First-principles data

Compound	Symmetry	Theory	Spectral width of the indefinite-permittivity range [eV]	Average imaginary part of the interband relative permittivity (800–2500 nm)
MgAg5	P-62m	r2SCAN	0.00	18
Ta3Nb4Zn	P4/mmm, tetragonal	r2SCAN	0.00	48
Mg2NiCu	P4/mmm, tetragonal	r2SCAN	0.00	33
TiTa4B6	Cmmm, orthorhombic	r2SCAN	0.00	39
Sr2Pd3CuAs4	P-4m2, tetragonal	r2SCAN	0.00	35
SrPd4Ga8	I4/mmm	r2SCAN	0.00	45
Ni2PdAs	Cmcm	r2SCAN	0.00	37
Zn3Al5	P4/mmm, tetragonal	r2SCAN	0.00	65
PtCuZn3Sn2	P6_3/mmc, hexagonal	r2SCAN	0.00	35
Li2NiPdCd2In2	P-4m2, tetragonal	r2SCAN	0.00	14
Mg4Ag3In2	C2/m, monoclinic	r2SCAN	0.00	57
Sr2MgPd3Sn4	P-4m2, tetragonal	r2SCAN	0.00	29
CaIrGe2	Immm, orthorhombic	r2SCAN	0.00	28
Zr5Bi	P-62m, hexagonal	r2SCAN	0.00	42
YAg2Ga	P6_3/mmc, hexagonal	r2SCAN	0.00	26
CaIr	P6_3/mmc, hexagonal	r2SCAN	0.93	5.1